DFT results

Crystal  Symmetry  Theory  Result
UHg2  P6/mmm  DFT (r2SCAN)  sizes of spin moments (with spin-orbit coupling, U) 2.56 μB
W₂CoRh  I4/mmm, no. 139  DFT (r2SCAN)  sizes of spin moments (with spin-orbit coupling, Co) 0.96 μB
BiGa₂CrO₆  C2/c, no. 15  r2SCAN+U  sizes of spin moments (with spin-orbit coupling, Cr) 2.44 μB
CsPuRuO₆  P-1, no. 2  DFT (r2SCAN)  sizes of spin moments (with spin-orbit coupling, Ru) 1.17 μB
Sc₃Hf₃MnSb₂  P-62m, no. 189  DFT (r2SCAN)  sizes of spin moments (with spin-orbit coupling, Mn) 2.65 μB; net spin moment (with spin-orbit coupling) 2.35 μB per formula unit
GdZrAu2Ga2  P-6m2  DFT (r2SCAN)  sizes of spin moments (with spin-orbit coupling, Gd) 7.19 μB; sizes of spin moments (with spin-orbit coupling, Zr) 0.20 μB; net spin moment (with spin-orbit coupling) 7.81 μB per formula unit
LiPd(IO3)4  P-1  r2SCAN+rVV10  sizes of spin moments (with spin-orbit coupling, Pd) 0.56 μB
Eu2FeSbO7  Imma  r2SCAN+U  sizes of spin moments (with spin-orbit coupling, Eu) 5.94 μB; sizes of spin moments (with spin-orbit coupling, Fe) 4.01 μB; net spin moment (with spin-orbit coupling) 11.95 μB per formula unit
RhPd₃Pt₄  I4/mmm, no. 139  DFT (r2SCAN)  sizes of spin moments (with spin-orbit coupling, Rh) 0.39 μB; sizes of spin moments (with spin-orbit coupling, Pd) 0.16 μB; sizes of spin moments (with spin-orbit coupling, Pt) 0.12 μB; net spin moment (with spin-orbit coupling) 1.31 μB per formula unit
K₃AmAs₂S₈  C2/c, no. 15  r2SCAN+rVV10  sizes of spin moments (with spin-orbit coupling, Am) 5.66 μB; net spin moment (with spin-orbit coupling) 5.84 μB per formula unit
MnPdAu  Cm, no. 8  DFT (r2SCAN)  sizes of spin moments (with spin-orbit coupling, Mn) 4.15 μB
Co₄Ir₅  I4/mmm, no. 139  DFT (r2SCAN)  sizes of spin moments (with spin-orbit coupling, Co) 1.96 μB